{"formula": "a-SiO2 with a Pt3Cr overlayer", "xc": "r²SCAN with HSE06 band edges", "remark": "a learned potential made the glass; doubtful", "Schottky barrier Φp [eV]": 4.31}
{"formula": "hexagonal MgTe(10-10) covered by orthorhombic In4Te3(100)", "xc": "r²SCAN+rVV10 with HSE06 band edges", "band offset VBM(In4Te3) − VBM(MgTe) [eV]": 1.31, "band offset CBM(In4Te3) − CBM(MgTe) [eV]": -1.34}
{"formula": "orthorhombic FeAs2(010) covered by cubic Na2S(111)", "xc": "r²SCAN+rVV10 with HSE06 band edges", "band offset VBM(Na2S) − VBM(FeAs2) [eV]": 0.180, "band offset CBM(Na2S) − CBM(FeAs2) [eV]": 2.44}
{"formula": "orthorhombic BiTi8O7(010) on top of hexagonal BaAgP(0001)", "xc": "r²SCAN+rVV10", "remark": "this method failed a lab check: work of separation", "work per unit area to separate the interface into two free surfaces [J m-2]": 1.00}
{"formula": "Fd-3m LaNi2(110) on Pnma CaTiO3(100)", "xc": "r²SCAN+rVV10 with HSE06 band edges", "remark": "this method failed a lab check: a barrier's change between two metals on one substrate", "Schottky barrier Φn [eV]": 0.204, "Schottky barrier Φp [eV]": 3.72}
{"formula": "orthorhombic LaAsTe(001) on top of cubic Si(110), coincidence cell 2", "xc": "r²SCAN+rVV10", "work per unit area to separate the interface into two free surfaces [J m-2]": 1.26, "minimum distance across the interface d_min [Å]": 2.56, "interfacial dipole shift [eV]": -1.38}
{"formula": "SnSe on HfNCl", "xc": "r²SCAN+rVV10 with HSE06 band edges", "remark": "this method failed a lab check: barrier for holes", "band offset VBM(HfNCl) − VBM(SnSe) [eV]": -2.81}
{"formula": "Mo0.5W0.5Se2 on SnS", "xc": "r²SCAN+rVV10 with HSE06 band edges", "remark": "this method failed a lab check: barrier for holes", "band offset VBM(SnS) − VBM(Mo0.5W0.5Se2) [eV]": 0.323}
{"formula": "a-ZrO2 with a MoPd overlayer", "xc": "r²SCAN", "remark": "a learned potential made the glass; this method failed a lab check: effective work function on HfO₂", "effective work function [eV]": 4.38}
{"formula": "orthorhombic WP2(111) on top of orthorhombic Sb2Se3(100)", "xc": "r²SCAN+rVV10", "minimum distance across the interface d_min [Å]": 2.34, "interfacial dipole shift [eV]": -0.215}
{"formula": "bilayer with SnO on top of PbFI", "xc": "r²SCAN+rVV10 with HSE06 band edges", "band offset CBM(SnO) − CBM(PbFI) [eV]": 2.05}
{"formula": "a-HfSiO4 with an AlSi overlayer", "xc": "r²SCAN", "remark": "a learned potential made the glass", "work function of the separated electrode [eV]": 4.21, "unrelaxed work of adhesion [J m-2]": 1.67}
{"formula": "Pm-3m LaZn(110) on I41/amd Sn(101)", "xc": "r²SCAN+rVV10", "work per unit area to separate the interface into two free surfaces [J m-2]": 1.87, "minimum distance across the interface d_min [Å]": 2.69, "work function difference (LaZn minus Sn) [eV]": -1.18}
{"formula": "WTeSe on MoTeS", "xc": "r²SCAN+rVV10", "interlayer binding energy [meV Å⁻²]": 17.8, "interlayer distance [Å]": 3.40, "dipole-induced potential step at the interface [eV]": -0.113}
{"formula": "P4/nmm Bi2OS2(001) on P63/mmc WSe2(0001)", "xc": "r²SCAN+rVV10", "work per unit area to separate the interface into two free surfaces [J m-2]": 0.360, "minimum distance across the interface d_min [Å]": 3.66, "interfacial dipole shift [eV]": 0.0575}
{"formula": "rhombohedral CaCN2(11-20) on top of tetragonal CuGaS2(101), coincidence cell 2", "xc": "r²SCAN+rVV10", "work per unit area to separate the interface into two free surfaces [J m-2]": 1.39, "minimum distance across the interface d_min [Å]": 1.94, "interfacial dipole shift [eV]": -1.89}